Simulation summary

According to PBE, CaHBO3 in No. 14 (-2% (001) biaxial strain) has a longest distance from Ca to its first shell of neighbours of 2.411 Å and a strain normal to the (001) plane of 2.440 %.